a freestanding (110)-oriented HfO<sub>2</sub> thin film 3 cation layers thick, cut from the ferroelectric orthorhombic Pca2_1 phase (polar axis c, bare) was studied in r²SCAN on r²SCAN+rVV10 geometries (remark: not checked against measurements; it may have no barrier to the lower form; only metastable), where its surface energy per unit area (mean of both faces) equals 2.03 J/m2, its ΔE<sub>tot</sub> w.r.t. the bulk P21/c phase equals 1602.9 meV per cation and its absolute electrostatic potential energy difference between the vacuum regions on either side of the slab equals 0.02 eV.

W on Si's site in 4H-SiC [P63mc] (on the quasi-cubic site of Si, net spin 0 μB at charge +2 and 1 μB at charge +1) was studied in DD-r²SCAN, where its generalised configuration coordinate offset ΔQ between the +2 and +1 charge states equals 0.67 amu^½ Å and its maximum atomic displacement between charge states +2 and +1 equals 0.05 angstrom.

Within a collision-limit estimate on ωB97M-V//PBE0-D3(BJ), the gas-phase reaction GeMe3(nPr) → GeMe3 + nPr (remark: not checked against measurements) is found to have a maximum possible log10 k∞ at 200 °C, k∞ in s⁻¹ of -15.7, a maximum possible log10 k∞ at 300 °C, k∞ in s⁻¹ of -9.4 and a maximum possible log10 k∞ at 400 °C, k∞ in s⁻¹ of -5.1.

Within r²SCAN-D4//ωB97X-D3(BJ), the gas-phase electron–HfCl<sub>3</sub>Br collision process yielding the HfCl<sub>3</sub>⁺ fragment ion, a neutral Br atom and 2 free electrons (remark: not checked against measurements) is found to have a thermodynamic energy threshold E<sub>thr</sub> at 0 K of 12.35 eV.